Calculated properties

Ca1 Cu2 F8 Pb1 in I$\bar{4}$, no. 82; r2SCAN; hull distance 79 meV atom⁻¹; atomisation energy per atom 4.20 eV per atom; crystallographic density D$_{x}$ 5.31 g/cc; SOC-corrected formation energy -2.523 eV per atom